DFT results

At the PBEsol level, Sc2AlN3 in P-3m1 (+1.6% uniaxial strain along [0001]) shows an energy relative to the unstrained cell of 3.553 meV/atom and a uniaxial stress, positive in tension of 7.183 GPa.

According to PBE, CsRbFCl in P4mm, #99 (under uniaxial strain of +1.5% in the [110] direction) has an energy relative to the unstrained cell of 0.545 meV/atom and a uniaxial stress, positive in tension of 0.381 GPa.

According to PET-MAD-S 1.6 (machine-learned potential), Sb4Se2STe3 in Cm (+3% biaxial strain in the (010) plane) (remark: doubtful: it relaxed to a cell whose proportions differ from the given one's by over 8%) has an energy relative to the unstrained cell of 4.839 meV/atom and a mean in-plane stress, positive in tension of 0.758 GPa.

According to SevenNet-0 (machine-learned potential), hexagonal cadmium telluride in P63mc, #186 (under uniaxial strain of +1% in the [1-100] direction) has an energy relative to the unstrained cell of 0.309 meV/atom and a uniaxial stress, positive in tension of 0.276 GPa.